DFT results

## dissociation of adsorbed Rh(hfac)(CO)2 into adsorbed Rh(CF3C(O)CC(CF3)O)(CO)2 and adsorbed H on Rh(111) carrying 23.5 preadsorbed B atoms per nm², 1.57 nm² cell, hfac: hexafluoroacetylacetonate
r²SCAN+rVV10//rev-vdW-DF2 results
remark: the same calculation in rev-vdW-DF2 missed its lab check on clean surfaces' barriers; the layer has a lower arrangement that the search missed; the barrier may be too high, as the path starts above the reactants' lowest state; the surface itself rearranges; the layer rearranges into a higher form than its reference, and a lower one may exist; the search may have missed a lower arrangement of the layer; only an estimate, as no saddle converged; the slab's lower magnetic state isn't used
apparent activation energy relative to the gas-phase reactant: -1.69 eV
change in transition-state energy from the clean surface, with both energies relative to the gas: 1.08 eV

## elementary step MoO2(acac)2(ads) → MoO(acac)2(ads) + O(ads) on B-precovered Mo(110) (24.0 B per nm²), 1.75 nm² cell, acac: acetylacetonate
rev-vdW-DF2 results
remark: this method missed its lab check on clean surfaces' barriers; the barrier may be too high, as the path starts above the reactants' lowest state; the search may have missed a lower arrangement of the layer
apparent activation energy relative to the gas-phase reactant: -1.57 eV

## amorphous SiO2 surface carrying 4.1 × 10¹⁴ OH/cm², band of the Si-O stretch of OH bonded to Hf and Si (one mode per cell) at the reacting site after the step O-H* + (O)2Hf(NEtMe)2* → (O)3Hf(NEtMe)* + HNEtMe (earlier: Hf(NEtMe)4 binds at O-H and loses NEtMe as HNEtMe, then the grafted group loses NEtMe as HNEtMe to another O-H), 1.5 nm² per periodic cell
PBEsol results
remark: such values missed their lab check in r2SCAN+rVV10; one small patch, and a learned potential made the glass; the product may have lower forms
harmonic frequency: 842 cm^-1

## hydroxylated α-Al2O3(0001), with 15.3 bridging OH per nm², band of the O-H stretch of OH bonded to two Al (3 modes per cell) at the reacting site after the step O-H* + (O)2MoF4* → (O)3MoF3* + HF (earlier: MoF6 binds at O-H and loses F as HF, then the grafted group loses F as HF to another O-H), 1.4 nm² cell
PBEsol results
remark: the product may have lower forms
d_avg of the bonds involved in the stretching mode: 0.972 Å